{"formula": "trigonal In2ZrF6", "sg": "P-3m1, No. 164", "case": "Tl_In, x_Tl = 25%", "xc": "M05-2X", "theoretical widest gap in the density of states around EF [eV]": 6.285, "theoretical energy separation between the highest filled and lowest empty states [eV]": 6.285}
{"formula": "rhombohedral MoS2", "case": "As_Mo, on 1 of 16 sublattice sites", "xc": "HSE06+D3(BJ)", "theoretical widest gap in the density of states around EF [eV]": 0.759, "theoretical energy separation between the highest filled and lowest empty states [eV]": 0.000}